amorphous In-Ga oxide (In:Ga = 1:5), O atom (bonded to 3 Ga; 3.05 Å from the defect) (the lower in shift of 2 such) at an O vacancy (charge 0; the missing O was bonded to 3 Ga; nearest metals Ga at 1.5 Å, Ga at 1.6 Å, Ga at 2.3 Å, In at 3.1 Å and Ga at 3.4 Å) | DFT-r2SCAN (remark: not checked against measurements; a learned potential made the glass; with the core hole its sign may differ) | initial-state O 1s core-level shift (CLS) from the mean O binding energy in the defect-free film: 0.33 eV | O 1s binding energy shift in the initial-state approximation, relative to the same atom without the defect: -0.18 eV
formation of neutral [Ru(C₄H₃O₆)(H₂O)₃] plus H₂O and H⁺ from the [Ru(C₄H₄O₆)(H₂O)₄]⁺ cation in water, ligand, in any protonation state: L-tartrate | LC-ωPBE-D3(BJ)/SMD//B3LYP-D4 with no outer waters and a literature proton hydration energy (remark: the same calculation in ωB97M-V/SMD missed its lab check; the method's mean absolute error on like measurements is 4.1 log units) | acid ionization constant (pK_a) at 25 °C: -2.1
monoclinic HfO₂(1̄11) hydroxylated to 2.3 bridged and 2.3 terminal OH groups/nm², C atom (in C8H21HfN2O; bonded to 2 H, N and C; one of 4 alike) of the adsorbed product of the step O-Hf(NEt2)3* + H2O → O-Hf(NEt2)2(OH)* + HNEt2 (earlier: Hf(NEt2)4 binds at O-H and loses NEt2 as HNEt2), adsorbate coverage of 0.76 per nm² | r2SCAN+rVV10 (remark: the product may have lower forms) | C–H bond length: 1.10 Å | C–N bond length: 1.45 Å | bond length d(C-C): 1.52 Å | vertical distance above the highest heavy atom of the adsorbate-free surface: 3.7 Å
LiNbO3-type LiTaO₃, chlorine in an interstitial position (Clᵢ) | r2SCAN with HSE06 band edges (remark: a lower state may be missing; an unsure finite-size correction; the host's gap is unsure; the guest may have taken a host atom's site) | (+3/+5) level relative to the valence band maximum: 0.94 eV | (+3/+5) level's depth below the conduction band minimum: 4.50 eV
gas-phase abstraction SiH(N(CH3)2)3 + OH → Si(N(CH3)2)3 + H2O | transition-state theory with Eckart tunneling on r2SCAN-D4//ωB97X-D3(BJ) (remark: overstated, as the saddle lies below the reactants) | log₁₀ of the second-order rate constant (cm³ molecule⁻¹ s⁻¹) in the infinite-pressure limit at 100 °C: -9.3 | log₁₀ of the second-order rate constant (cm³ molecule⁻¹ s⁻¹) in the infinite-pressure limit at 200 °C: -9.6 | log₁₀ of the second-order rate constant (cm³ molecule⁻¹ s⁻¹) in the infinite-pressure limit at 300 °C: -10.0 | log₁₀ of the second-order rate constant (cm³ molecule⁻¹ s⁻¹) in the infinite-pressure limit at 400 °C: -10.4
clean TiN(100), N atom (bonded to 3 Si, and to Ti of the surface) of intact adsorbed trisilylamine, adsorbate coverage of 0.86 per nm² | PBEsol ΔSCF on r2SCAN+rVV10 geometries (remark: not checked against measurements; at best metastable, as a reacted form is lower) | nitrogen 1s core-electron binding energy shift (ΔCEBE) from N bonded to 3 Si in gaseous SiH₃(NSi₂H₆), after addition of the work function of the surface without adsorbate: -2.02 eV
amorphous InGaZnO4 of low density (5.24 g/cm³), O atom (bonded to 2 In and 1 Ga at 1.83 to 2.13 Å) (the lower in coupling of 2 such), defect-free, quenched sample 1 | LAK on r2SCAN geometries (remark: such values missed their lab check; a learned potential made the glass) | C_Q(¹⁷O): 3.82 MHz
hydroxylated monoclinic ZrO2(-111), with 4.5 bridging OH per nm², reaction O-H* + Mo(NMe2)4 → O-Mo(NMe2)3* + HNMe2 (Mo(NMe2)4 = tetrakis(dimethylamido)molybdenum), 1.33 nm² cell | r2SCAN+rVV10 | length of the new Mo-O bond in the product: 1.94 Å
180° domain wall on the (010) plane of Pca2_1 Hf₀.₉₆₄La₀.₀₁₈Ta₀.₀₁₈O₂, tetragonal pattern flipped at the wall, polar layers unshifted, local structure as in the Pbca phase, one random solid-solution snapshot, N = 168 sites | r2SCAN+rVV10 (remark: not checked against measurements) | domain wall energy: -30 mJ/m²
addition reaction WOF₄ + SiH₂Cl₂ → W(SiH₂ClO)ClF₄ in the gas phase | ωB97X-D3(BJ) | reaction entropy change ΔS at 298 K and a pressure of 1 bar: -154.2 J/(mol K) | reaction zero-point energy change ΔE_ZPE: 4.2 kJ mol⁻¹
gaseous Bi(SH)2, name: bis(sulfanyl)bismuth | r2SCAN-D4//ωB97X-D3(BJ) (remark: not checked against measurements) | vertical IE: 7.59 eV | adiabatic IE: 7.27 eV | EA (vertical): 1.52 eV | adiabatic EA: 1.88 eV | vertical photodetachment energy of the anion: 2.00 eV
amorphous In-Ga-Zn oxide (In:Ga:Zn = 4:1:1), O atom (neighbours In at 2.14 Å (which has 5 O), In at 2.18 Å (5 O), In at 2.22 Å (4 O), In at 2.23 Å (5 O); 2.48 Å from the defect) at an O vacancy (charge 0; the missing O was bonded to 3 In; nearest metals In at 1.5 Å, In at 1.9 Å, In at 2.9 Å, In at 3.5 Å and In at 3.7 Å) | LAK on r2SCAN geometries (remark: such values missed their lab check; a learned potential made the glass; the structure isn't a minimum in HSE06; the sign means little, as η is near 1) | C_Q(¹⁷O): 0.99 MHz | EFG tensor asymmetry: 0.81